Calculated properties

Task: estimate the PBE0-D3(BJ)//ωB97X-D3(BJ) result for gaseous CoCp(PF3)⁺ (quartet, cation of: (cyclopentadienyl)(trifluorophosphine)cobalt) (remark: the doublet is spin-contaminated, so the true gap may differ much; a ground state's spin is unsure).
Answer: electronic energy of the S = 1/2 state relative to the S = 3/2 state 0.27 eV

Task: estimate the ωB97M-V//ωB97X-D3(BJ) result for gaseous Cr(CO)4(PMe3)⁺ (quartet, cation of: tetracarbonyl(trimethylphosphine)chromium) (remark: a ground state's spin is unsure).
Answer: electronic energy of the S = 1/2 state relative to the S = 3/2 state 0.05 eV